First-principles data

Calculations on the third intermediate in the aqueous cleavage of the Si-N bond of SiF3-NHSi(NH2)3 (a cluster model of silicon nitride) by water (3 further explicit waters, in pure water, associative path; at this point: adduct) with B3LYP-D4/C-PCM yield a distance between the central Si and the leaving N of 1.961 Å, a length of the new Si-O bond of 1.638 Å and a ∠(new bond, bond to LG) of 88 °.
Calculations on the intermediate on the aqueous pathway for Si–N bond cleavage by H₃PO₄ plus H₃O⁺ in the Si(CH₃)(OH)₂–NHSiH₃ cluster representing SiCN (3 further explicit waters, etchant at 1 mol/L, its parts already together, associative path; at this point: adduct) with B3LYP-D4/C-PCM yield a distance between the central Si and the leaving N of 2.075 Å.
With B3LYP-D4/C-PCM, we obtain for the second intermediate in the aqueous cleavage of the Si-N bond of Si(NH2)(OH)2-NHSiH3 (a cluster model of silicon nitride) by HO2⁻ (keeping its O-O bond) (3 further explicit waters, etchant at 1 mol/L, associative path; at this point: adduct) a distance between the central Si and the leaving N of 2.083 Å.
Calculations on the second transition state in the aqueous cleavage of the Si-N bond of Si(NHSiH3)2(NH2)-NHSiH3 (a cluster model of silicon nitride) by HF with H3PO4 (3 further explicit waters, etchant at 1 mol/L, its parts already together, associative path; at this point: H transfer) with B3LYP-D4/C-PCM yield a distance between the central Si and the leaving N of 1.799 Å and an absolute value of the imaginary frequency of 813 1/cm.
With B3LYP-D4/C-PCM, we obtain for the third intermediate in the aqueous cleavage of the Si-N bond of SiF3-NHSiH3 (a cluster model of silicon nitride) by HF (4 further explicit waters, etchant at 1 mol/L, associative path; at this point: adduct) a distance between the central Si and the leaving N of 1.960 Å, a length of the new Si-O bond of 1.843 Å and a ∠(new bond, bond to LG) of 89 °.
Calculations on the fourth transition state (TS4) of water attack, assisted by H₂SO₄, on the Si-N bond of the silicon nitride model cluster SiF₃-NHSiH₃ in aqueous solution (3 further explicit waters, etchant at 1 mol/L, its parts already together, associative path; at this point: Si-O breaks and H transfer) with B3LYP-D4/C-PCM yield a distance between the central Si and the leaving N of 1.931 Å and an absolute value of the imaginary frequency of 70 1/cm.
Calculations on the third transition state in the aqueous cleavage of the Si-N bond of Si(SiH3)2(NH2)-NHSiH3 (a cluster model of silicon-rich nitride) by water (helped by H3PO4) (3 further explicit waters, etchant at 1 mol/L, associative path; at this point: Si-O forms) with B3LYP-D4/C-PCM yield a distance between the central Si and the leaving N of 2.009 Å, an absolute value of the imaginary frequency of 75 1/cm, a Si···O distance for the bond being formed of 2.490 Å and an angle between the forming bond and the leaving-group bond of 85 °.
Calculations on the third transition state in the aqueous cleavage of the Si-N bond of Si(NH2)(OH)2-NH2 (a cluster model of silicon nitride) by two HF (3 further explicit waters, etchant at 1 mol/L, its parts already together, associative path; at this point: Si-F forms) with B3LYP-D4/C-PCM yield a distance between the central Si and the leaving N of 1.929 Å, an absolute value of the imaginary frequency of 152 1/cm, a Si···F distance for the bond being formed of 2.466 Å and an angle between the forming bond and the leaving-group bond of 93 °.
With B3LYP-D4/C-PCM, we obtain for the third transition state in the aqueous cleavage of the Si-N bond of Si(NHSiH3)2(OH)-NHSiH3 (a cluster model of silicon nitride) by HO2⁻ (keeping its O-O bond) (3 further explicit waters, etchant at 1 mol/L, associative path; at this point: Si-N breaks) a distance between the central Si and the leaving N of 2.607 Å and an absolute value of the imaginary frequency of 61 1/cm.
With B3LYP-D4/C-PCM, we obtain for first intermediate, acid hydrolysis (H₃O⁺, aq.) of the Si-N bond of SiF₃-NHSiH₃, silicon nitride cluster (6 further explicit waters, etchant at 1 mol/L, associative path; at this point: adduct) a distance between the central Si and the leaving N of 1.728 Å, a length of the new Si-O bond of 1.728 Å and a ∠(new bond, bond to LG) of 124 °.
With B3LYP-D4/C-PCM, we obtain for the fourth transition state (TS4) of water attack, assisted by NH₃, on the Si-N bond of the silicon nitride model cluster Si(NH₂)(OH)₂-N(SiH₃)₂ in aqueous solution (3 further explicit waters, etchant at 1 mol/L, associative path; at this point: Si-N breaks and H transfer) a distance between the central Si and the leaving N of 2.058 Å and an absolute value of the imaginary frequency of 645 1/cm.
With B3LYP-D4/C-PCM, we obtain for the third transition state in the aqueous cleavage of the Si-N bond of Si(OH)2F-NHSiH3 (a cluster model of silicon nitride) by HF2⁻ with NH4⁺ (3 further explicit waters, etchant at 1 mol/L, its parts already together, associative path; at this point: Si-N breaks) a distance between the central Si and the leaving N of 2.391 Å and an absolute value of the imaginary frequency of 128 1/cm.
With B3LYP-D4/C-PCM, we obtain for the first transition state in the aqueous cleavage of the Si-N bond of Si(NH2)2-NH in the ring Si(NH2)2NH(SiH2NH)3 (a cluster model of silicon nitride) by H3PO4 (3 further explicit waters, etchant at 1 mol/L, associative path; at this point: Si-O forms) a distance between the central Si and the leaving N of 1.714 Å, an absolute value of the imaginary frequency of 57 1/cm, a Si···O distance for the bond being formed of 3.070 Å and an angle between the forming bond and the leaving-group bond of 87 °.